orthorhombic ordered W0.5Mo0.5N (space group Imm2, no. 44), (010) in-plane biaxial strain of +1.6% by MS2 -> N(E) within ~0.2 eV of EF 0.402 states/eV per atom